Computed values

Ag1 Cd1 Ga1 Te3(001) surface [I$\bar{4}$2d]; r²SCAN; surface energy per unit area: 0.3 J/m^2
Ni7 Pd1 Si8($\bar{1}$11) surface [P$\bar{1}$], spin-restricted; GGA-PBEsol; surface energy per unit area: 1.8 J/m^2
ThCu2Ge2 [I4/mmm], (116) surface; r²SCAN; surface energy per unit area: 1.2 J/m^2
HoGa$_2$ (holmium digallide) [P6/mmm], (11$\bar{2}$2)-oriented surface; r²SCAN; surface energy per unit area: 1.3 J/m^2
Hf2 In1 N3 Sc2(0001) surface [P6$_3$/mmc]; r²SCAN; surface energy per unit area: 1.6 J/m^2
Mg1 N1 Sc3(110) surface [Pm$\bar{3}$m]; r²SCAN; surface energy per unit area: 1.8 J/m^2
La$_2$ZnTiO$_6$ (lanthanum zinc titanate) [P2$_1$/c], (111)-oriented surface; r2SCAN+rVV10 (remark: perhaps lowered by a distortion); surface energy per unit area: 1.3 J/m^2
ordered Sc$_{0.5}$Al$_{0.5}$N(120) surface [Pna2$_1$]; r²SCAN; surface energy per unit area: 1.9 J/m^2